r2SCAN on r2SCAN+rVV10 geometries predicts that a surface Ru atom (bonded to 9 Ru, and to Mo of the adsorbate; 0.1 Å below the adsorbate-free surface's top heavy atom) beside intact adsorbed Mo(NtBu)2(NMe2)2 on clean Ru(0001) surface (areal coverage of 0.63 per square nanometer) (remark: partly dissociated, with a bond stretched by over 18%) has a Bader charge of Ru (ground state) of -0.16 e and a Bader charge of Ru (with the core hole, counting its charge) of -0.45 e.